Compound  Symmetry  Theory  Remark  Density of states within about 0.4 eV of the Fermi level [states/eV per atom]  Spin polarisation near the Fermi level [%]  Largest spin moment on one atom [μB]
V3PtZn8  P4/mmm  r2SCAN  not the ground state  0.476  -35.88  1.784